First-principles data

According to r²SCAN+U, Ni2Co(PO4)2 (space group P2_1, No. 4) (remark: without LO-TO splitting) has a highest phonon wavenumber at q = 0 (without LO–TO splitting) of 1136 cm^-1.